First-principles data

Q: What does PBEsol+DMFT give for AgMnS2 (P63/mmc) (at the lattice parameters of AgNiS2)?
A: The largest persistent d-electron local moment in the paramagnet is 2.183 μ_B and the largest instantaneous d-shell moment m_inst is 2.612 μ_B.

Task: estimate the HISS result for GaSeS (P1).
Answer: calculated VBM–CBM gap 2.07 eV

Q: What does HSE06 hybrid DFT give for Ir2PtPd (P4/mmm)?
A: The volume per atom is 14.4 Å3/atom.

Task: estimate the DFT-LDA result for C18H14O2S2 (P-1) (remark: doubtful: it includes the strain energy of another functional's geometry).
Answer: heat of formation -0.06 eV atom⁻¹